{"compound": "LiLa5Si4ON10", "space_group": "P1, triclinic", "method": "r2SCAN meta-GGA", "first-order pressure coefficient of the electronic gap [meV/GPa]": -2.8, "calculated V(dE_g/dV) [eV]": 0.39, "calculated logarithmic volume derivative of the minimum direct bandgap [eV]": -0.81, "incompressibility K [GPa]": 141}
{"compound": "Li3Ni4FeO8", "space_group": "P-1, triclinic", "method": "r2SCAN+U", "magnetic moment at the Fe site [μ_B]": 3.97}
{"compound": "LaNi2GaAs", "space_group": "P4/nmm", "method": "r2SCAN meta-GGA", "partial DOS of La 5d states at E_F per eV and La atom": 0.56, "partial DOS of La 4f states at E_F per eV and La atom": 0.083, "partial DOS of Ni 3d states at E_F per eV and Ni atom": 0.61, "partial DOS of Ga 4s states at E_F per eV and Ga atom": 0.030, "partial DOS of Ga 4p states at E_F per eV and Ga atom": 0.40, "partial DOS of As 4s states at E_F per eV and As atom": 0.026}
{"compound": "TaCo2Ni", "space_group": "P4/mmm, tetragonal", "method": "r2SCAN meta-GGA", "G [GPa]": 139, "Young's modulus [GPa]": 353, "Poisson ratio": 0.27, "density [g/cc]": 12.5, "incompressibility K [GPa]": 251, "universal elastic anisotropy (A_U)": 0.42}
{"compound": "ZrTa2Rh", "space_group": "P4mm, tetragonal", "method": "r2SCAN meta-GGA", "G [GPa]": 61.0, "Young's modulus [GPa]": 165, "Poisson ratio": 0.35, "density [g/cc]": 13, "incompressibility K [GPa]": 186, "universal elastic anisotropy (A_U)": 0.82}
{"compound": "Sr2CoZrO6", "space_group": "Fm-3m, cubic", "method": "r2SCAN+U", "electron effective mass m* [m_e]": 3.30}
{"compound": "Cs2CdU3S8", "space_group": "R3m, rhombohedral", "method": "r2SCAN+rVV10 shifted to the HSE06 gap", "long-wavelength refractive index": 2.28, "ion-clamped dielectric constant": 5.18, "optical constant n at 589 nm": 2.88, "Δn (long-wavelength limit)": 0.482, "birefringence at 589 nm": 1.232, "direct absorption onset at α = 1 μm⁻¹ [eV]": 2.24}
{"compound": "Co3Ta2S8", "space_group": "Pbam", "method": "r2SCAN meta-GGA", "Co–S nearest-neighbor distance [Å]": 2.21, "Ta–S nearest-neighbor distance [Å]": 2.42}
{"compound": "LiYSiO4", "space_group": "P21/c, monoclinic", "method": "r2SCAN meta-GGA", "formation energy per atom [eV per atom]": -3.27}
{"compound": "TlSH", "space_group": "Cmcm, orthorhombic", "method": "r2SCAN meta-GGA", "formation energy per atom [eV per atom]": -0.29}
{"compound": "K3Np2PuTe6", "space_group": "C2/m, monoclinic", "method": "HSE06 hybrid DFT", "calculated electronic band gap [eV]": 1.46}
{"compound": "SrNiN", "space_group": "Pnma, orthorhombic", "method": "r2SCAN meta-GGA", "DOS at the Fermi level [per eV per atom]": 0.066}
{"compound": "MgHfPd2Sb2", "space_group": "I-42d, tetragonal", "method": "r2SCAN meta-GGA", "average net Bader charge per Mg atom [e]": 1.63, "average net Bader charge per Hf atom [e]": 1.75, "average net Bader charge per Pd atom [e]": -1.24, "average net Bader charge per Sb atom [e]": -0.45}
{"compound": "H6Si2O", "space_group": "P212121", "method": "r2SCAN+SOC", "spin splitting of the valence band [meV]": 1, "conduction-band spin splitting Δ_c [meV]": 2}
{"compound": "Ni3Fe4(PO4)6", "space_group": "P-1, triclinic", "method": "r2SCAN+U", "C45 [GPa]": -0.6, "C46 [GPa]": 2.1, "C56 [GPa]": 1.0}
{"compound": "BaGd2Mn2O7", "space_group": "P42/mnm", "method": "HSE06 hybrid DFT", "calculated electronic band gap [eV]": 0.00}
{"compound": "Au3Ge2Bi2", "space_group": "C2/m, monoclinic", "method": "r2SCAN+rVV10", "ρ × λ (worst axis) [×10⁻¹⁶ Ω m²]": 21.0}
{"compound": "Rb4Ag3F10", "space_group": "I4/mmm", "method": "r2SCAN meta-GGA", "partial DOS of Ag 4d states at E_F per eV and Ag atom": 0.77, "partial DOS of F 2p states at E_F per eV and F atom": 0.17}
{"compound": "Pt4Cu", "space_group": "R-3m, rhombohedral", "method": "r2SCAN meta-GGA", "CIELAB lightness": 89, "CIELAB red-green coordinate a*": 0.00, "CIELAB yellow-blue coordinate b*": 4, "CIELAB chroma C*": 4}
{"compound": "Ba4LaTiNb3O15", "space_group": "P3m1", "method": "r2SCAN meta-GGA", "number of electrons in occupied 5p states per Ba atom": 5.9, "occupied Ba 5p band centre relative to the VBM [eV]": -10.21, "number of electrons in occupied 5d states per La atom": 1.1, "occupied La 5d band centre relative to the VBM [eV]": -2.57, "number of electrons in occupied 4f states per La atom": 0.2, "occupied La 4f band centre relative to the VBM [eV]": -1.55}
{"compound": "Y3NiAl3Sn2", "space_group": "P-62m, hexagonal", "method": "r2SCAN meta-GGA", "remark": "metallic, and in good metals electrons carry most of the heat", "B/G ratio": 1.61, "longitudinal speed of sound [km/s]": 5.13, "v_t [km/s]": 2.99, "Debye velocity [km/s]": 3.32, "Debye temperature T_D [K]": 355, "minimum lattice thermal conductivity κ_min [W/m·K]": 0.80}
{"compound": "KAgCmTe3", "space_group": "Cmcm", "method": "r2SCAN+rVV10", "total moment μ_tot [μB per formula unit]": 0.00}
{"compound": "Bi2ZnMnO6", "space_group": "P4mm, tetragonal", "method": "r2SCAN+U", "average spin moment m_s per Mn site including the moments it induces [μ_B]": 3}
{"compound": "RbK3Sb2O5", "space_group": "Cm, monoclinic", "system": "antimony-121 Mössbauer spectra", "method": "r2SCAN meta-GGA", "mean isomer shift δ with respect to InSb [mm/s]": 0.52}